With GAM, we obtain for MnCo2Pd3Ni9 (Cm) (remark: doubtful: it includes the strain energy of another functional's geometry) a ΔE_mix vs. R3m CoPdNi₃ and R3m MnPdNi₃ of -31.87 meV/atom.